DFT results

Calculations on Er2CuCd in P4/mmm with r2SCAN yield a shear modulus G of 34 GPa and a modulus of elasticity of 88 GPa.

With r2SCAN, we obtain for tetragonal GaOF in P4_12_12, #92 a magnetic moment of 0.00 μ_B/atom.

Calculations on C49 hafnium disilicide (compare: mixture) with BEEF-vdW against the same mixture relaxed again yield a BEEF-vdW decomposition energy ΔEd (compound minus competing-phase mixture) of -2 meV per atom.

Calculations on wolframite indium orthotantalate in P2/c, #13 with G0W0 with the Bethe-Salpeter equation (from r2SCAN) (remark: estimated for the indirect exciton, with the direct one at 5.25 eV) yield a theoretical G0W0+BSE optical gap of 5.05 eV.

Calculations on the (010) surface plane of monoclinic CaLa2TiO6 in P2_1/c, #14 with r2SCAN yield a surface energy σ of 0.98 J m-2.

With r2SCAN, we obtain for Ho3Pd2Ga9 in Immm (remark: 4f moments left out) a magnetic moment of 0.00 μ_B/atom.

Calculations on HgAuTeF in P21/m with r2SCAN yield a formation energy from the elements of -0.64 eV per atom.

With r2SCAN, we obtain for tetragonal FeZn2 in I4/mmm, #139 a max. atomic moment of 2.80 Bohr magnetons, a magnetisation μ0M of 0.77 T, an absolute spin polarisation at the Fermi level of 33 % and an E(lowest non-FM order) − E(FM) of 22 meV per magnetic atom.